compound & symmetry & case & theory & result \\
\hline
ZnSnSb2 & F-43m & (111) surface & r²SCAN+rVV10 & surface energy 0.48 J/m² \\
NaFeSe2 & R3 & - & r²SCAN+rVV10 & formation energy -0.65 eV per atom \\